When a surface Ni atom (bonded to 4 Si, and to 2 C of the adsorbate; 0.3 Å above the adsorbate-free surface's top heavy atom) beside intact adsorbed thiophene on bare NiSi(010), in the setting Pnma, whose b is the shortest axis (coverage 0.89 per nm²) is calculated with RPBE ΔSCF on r²SCAN+rVV10 geometries (remark: its lab check passed, but had no case like this; the thin slab distorts; the surface is metastable, as it has a lower form; its calibration, in a metal, may not carry over), the Ni 2p3/2 BE (vs. EF, one-point calibration to experiment) is 853.19 eV.
We ran r²SCAN ΔSCF on r²SCAN+rVV10 geometries on a surface Ni atom (bonded to 6 Al and 4 Ni, and to C of the adsorbate; 0.1 Å below the adsorbate-free surface's top heavy atom; one of 2 alike) beside intact adsorbed CH2 on clean NiAl(110) surface (surface coverage 1.08 nm⁻²) (remark: its lab check passed, but had no case like this) and found that its Ni 2p3/2 BE (vs. EF, one-point calibration to experiment) is 852.80 eV, its Ni 2p3/2 chemical shift referenced to the substrate's own Ni 2p3/2 line is -0.07 eV, its initial-state component of the Ni 2p3/2 binding energy shift with respect to the substrate line is 0.05 eV and its final-state (screening) contribution to the Ni 2p3/2 binding energy shift from the substrate line is -0.12 eV.